1. B_C + H near the 4H-SiC/SiO2 interface (polar faces), 1.3 Å into the 4H-SiC from interface 1, the Si face, (0001), of 4H-SiC against SiO2: r2SCAN meta-GGA (remark: one site in one model; its depth differs with its charge; not checked against measurements) binding energy (positive if bound) relative to interstitial H 7.0 Å into the 4H-SiC, Fermi level at the VBM of 4H-SiC 1.74 eV, E_bind(H) w.r.t. H_i 7.0 Å into 4H-SiC, positive if bound, E_F = E_midgap of 4H-SiC 2.16 eV, hydrogen binding energy (> 0 if bound) relative to the interstitial 7.0 Å within 4H-SiC, E_F at the CBM of 4H-SiC -0.26 eV